DFT results

At the DFT (PBE) level, tetragonal BaFe2As2 (space group I4/mmm) shows a net magnetization of 0.00 μB per atom.
According to DFT (PBEsol), intermetallic Ta3Mo5 (space group Pmmm, No. 47) has a formation energy from the elements of -0.12 eV per atom.
At the hybrid DFT (HSE06) level, hexagonal CdSe shows a computed VBM–CBM gap of 1.66 eV. In the lab, it shows a band gap of 1.73 eV (wurtzite).
According to rSCAN, rock-salt CaO has a polycrystalline Poisson's ratio ν (Hill average) of 0.219, a polycrystalline P-wave velocity of 8.219 km/s, a S-wave velocity of the polycrystalline material of 4.930 km/s and a Debye characteristic temperature from elastic data of 677.2 K. Experimentally, it has a Poisson's ratio of 0.21 (lime), a longitudinal speed of sound of 8.12 km/s (298 K), a transverse speed of sound of 4.932 km/s (rock salt, 298 K, Hill average of single-crystal constants, ultrasonic pulse) and a Debye temperature of 654 K (lime, from elastic constants).
At the DFT (PBE) level, Sr2Co2O5 (space group P4/mmm) (no spin) shows an electronic density of states near the Fermi level (within about 0.2 eV) of 1.761 states/eV per atom and an energy relative to the ferromagnetically initialized state of 578.9 meV per Co atom.
At the DFT (PBEsol) level, a 2D sheet of HfZrSeS3O2 (+1% biaxial strain in its plane) (remark: doubtful) shows an E_vac − E_VBM of 5.28 eV.
According to DFT (PBEsol), CoNiCu2 (space group P4mm) (-2.4% biaxial strain in the (001) plane) has a net magnetization of 0.48 μB per atom.
According to DFT-LDA, CuGaI4 (space group I-4) (+1.5% biaxial strain in the (001) plane) (remark: doubtful) has a m_e* of 0.40 mₑ.
According to DFT (PBE), the manganese bismuth selenide MnBi2Se4 (space group C2/m, No. 12) (-1.5% biaxial strain in the (001) plane) has a net magnetization of 0.71 μB per atom.
According to PET-MAD-S 1.6+D3(BJ) (machine-learned potential), the yttrium scandium aluminum nitride Y6ScAlN8 (space group C2/m, No. 12) has an incompressibility of 164 GPa.
At the DFT (PBEsol) level, ZrSiC2 (space group P3m1, No. 156) shows a computed minimum direct band gap of 1.154 eV.
At the PBEsol+U level, the strontium magnesium nickel oxide SrMgNi4O8 (space group I-4m2, No. 119) (no spin) shows a computed VBM–CBM gap of 0.00 eV.